Calculations on Ta substituting for Ge in rutile germania (sublattice concentration 1/16) with r2SCAN (remark: doubtful) yield a ΔE_sub of -1.94 eV.
Calculations on In substituting for Ca in AuCaScSe3 (P21/m, #11) (sublattice concentration 1/4) with PBEsol yield a ΔE_sub of 3.69 eV.
Calculations on As substituting for Sb in SbSc4Te3 (Cmmm, #65) (sublattice concentration 1/4) with r2SCAN yield a ΔE_sub of -1.18 eV.
With r2SCAN, we obtain for Rb substituting for Ba (next to 2 Ag and 10 Ga) in AgBa2Ga3 (Fmmm, #69) (sublattice concentration 1/8) a ΔE_sub of 1.63 eV.
With HSE06, we obtain for Pt substituting for Cu in Ag3Cu (P-6m2) (1 in 9) (remark: doubtful) a ΔE_sub of -0.71 eV.
With PBEsol, we obtain for Sb substituting for Po in H4La2Po (R-3m, #166) (sublattice concentration 1/4) a ΔE_sub of 1.29 eV.
Calculations on Sb substituting for Pb (site 5 of 5) in Pb5Se2Sn2Te5 (Cm, #8) (sublattice concentration 1/15) with r²SCAN+SOC (remark: doubtful: it includes the strain energy of another functional's geometry) yield a ΔE_sub of 1.23 eV.
Calculations on Ru substituting for Rh (11-fold site) in AsRh6Sb3Sr (P-6m2, #187) (sublattice concentration 1/18) with WC (remark: doubtful: it includes the strain energy of another functional's geometry) yield a ΔE_sub of 0.60 eV.
With HSE06, we obtain for In substituting for Sn (next to 2 Ge and 2 Sn) in Ge4SiSn3 (Pmm2, #25) (sublattice concentration 1/12) a ΔE_sub of 0.16 eV.
With PET-OMat-S+D3(BJ) (machine-learned potential), we obtain for Sc substituting for Cu in stannite Cu2CdSnSe4 (I-42m) (1 in 10) a ΔE_sub of -1.83 eV.
With MACE-MPA-0+D3(BJ) (machine-learned potential), we obtain for K substituting for Ba in BaI2O6 (C2/c) (1 in 4) a ΔE_sub of 4.47 eV.
With HSE06+D3(BJ), we obtain for Se substituting for S (site 4 of 7) in Hf3S7TeZr (P3m1, #156) (sublattice concentration 1/28) a ΔE_sub of 0.53 eV.